crystal	system	theory	remark	result
a free-standing (100) film of 12 cation layers cut from polar orthorhombic (Pmn21) HfO2	indexed on a 3.4 × 5.1 × 3.8 Å cell, bare	r²SCAN on r²SCAN+rVV10 geometries	not checked against measurements	surface energy (mean of both faces) 2.0 J/m2; energy relative to the bulk monoclinic (P21/c) phase 520.7 meV per cation; energy of the crystal that it was cut from relative to the bulk monoclinic (P21/c) phase 125.0 meV per cation; magnitude of the difference between its faces' vacuum levels 0.01 eV
free-standing (001) slab of monoclinic (P21/c) ZrO2 with 8 cation layers	clean slab	r²SCAN+rVV10	not checked against measurements	surface energy (mean of both faces) 1.8 J/m2; energy relative to the bulk monoclinic (P21/c) phase 383.9 meV per cation; magnitude of the difference between its faces' vacuum levels 0.00 eV
slab model of the orthorhombic Pbcn Hf0.5Zr0.5O2 (011) surface (free-standing, 5 cation layers)	bare slab with cations ordered in alternating Hf and Zr planes, Miller indices for a 4.9 × 5.7 × 5.2 Å cell	one-shot HSE06 on r²SCAN+rVV10 orbitals and geometries	not checked against measurements; it may have no barrier to the lower form; only metastable	surface energy (mean of both faces) 1.7 J/m2; energy relative to the bulk monoclinic (P21/c) phase 880.7 meV per cation